{"compound": "Si: silicon with 1 F, 3 Si and 1 H added, in charge state +2, structure 0fe618", "method": "r²SCAN", "total energy change from the initial state [eV]": -0.31}